1. Hf2NbS4Se4Ta [No. 12]: vdW-DF (remark: doubtful: it includes the strain energy of another functional's geometry) energy of formation -1.25 eV/atom